Calculated properties

When CsLiHfF6 [P312, no. 149] is calculated with HSE06, the magnetization M is 0.00 μ_B/atom. When Zr5TiO2 [P2221] is calculated with PBEsol, the magnetization M is 0.00 μ_B/atom. We ran PBE0 on vaterite CaCO3 (Ama2 model) and found that its magnetization M is 0.00 μ_B/atom. When RbK3Cl4 [Im-3m] is calculated with r²SCAN+rVV10, the magnetization M is 0.00 μ_B/atom. We ran r2SCAN on Na3FeO2 [P4_2/mnm, no. 136] and found that its magnetization M is 0.00 μ_B/atom. When PbMn3O4 [I-42m] is calculated with r²SCAN+U (remark: the magnetic order is undecided), the magnetization M is 0.00 μ_B/atom. We ran r²SCAN+rVV10 on Cs2K2AuBi [Pmn2_1, no. 31] and found that its magnetization M is 0.00 μ_B/atom. When Mn4Pt9Au3 [Pm-3m, no. 221] is calculated with r2SCAN, the magnetization M is 1.12 μ_B/atom.